DFT results

formula; symmetry; case; method; remark; result
TiMo₂Si₂C₅; R3m; neutral molybdenum vacancy (site 2 of 2), 40-atom host supercell, chemical potentials taken from the elemental phases; PET-OMat-S (machine-learned potential); -; ΔE_f 2.5 eV
Ta₆Ir₅Ru₃Al₂; I4mm; -; PET-OMat-S (machine-learned potential); -; Debye temperature Θ_D from the average sound velocity 316.5 K
ZrSn₂Se₆; R3̄; two-dimensional crystal, 2 layers thick; r2SCAN+D3(BJ); -; IP 6.4 eV
Rb₃MnH₅; I4/mcm; neutral hydrogen vacancy (1-fold site), 36-atom host supercell, chemical potentials taken from the elemental phases; r2SCAN; "not the ground state; doubtful: the run may have ended in a false, metastable or unconverged electronic or spin state"; ΔE_f 1.3 eV
Hg₂ZnSe₃(112̄0) slab; P3m1; thickness t = 8.4 Å; HSE06; -; E_vac − E_CBM 4.3 eV
CoPtSe₄; -; neutral cobalt vacancy in a sheet, calculated in a cell of 36 atoms; HSE06; -; vacuum work function 5.9 eV
CaY₂Cu₆; P6/mmm; -; PET-MAD-S 1.6 (machine-learned potential); -; "G_Hill 25.36 GPa; modulus of elasticity (Hill average) 68.46 GPa; elastic stiffness constant C11 123.2 GPa; elastic stiffness constant C12 78.81 GPa; elastic stiffness constant C13 53.75 GPa; elastic stiffness constant C33 87.20 GPa"
Tl₄InBr₅(100) slab; I4/m; thickness t = 15.5 Å; HSE06; -; E_vac − E_CBM 2.8 eV
WSiC₂(112̄0) slab; R3m; thickness t = 6.2 Å; r2SCAN; -; E_surf 2.1 J m⁻²
Sc₂IrAl(110) slab; P4/mmm; thickness t = 9.3 Å; r2SCAN+rVV10; doubtful: it includes the strain energy of another functional's geometry; E_surf 1.7 J m⁻²
Mo2RhPt; Pmm2; neutral Pt vacancy, 32-atom cell, from the pure elements; PET-OMAD-S (machine-learned potential); -; ΔE_f 3.5 eV
Mo₅WSi₂; P4̄m2; -; PET-OMat-S (machine-learned potential); -; bulk modulus B 249 GPa